Computed values

DFT-LDA predicts that CdZn4Se3Te2 (Cm) (+1.6% biaxial strain in the (001) plane) has a calculated Eg of 0.5 eV.
DFT-LDA predicts that the Au-Cu-Hg compound Au4Cu3Hg (No. 139) (remark: doubtful: it includes the strain energy of another functional's geometry) has a ΔEf of 0.0 eV per atom.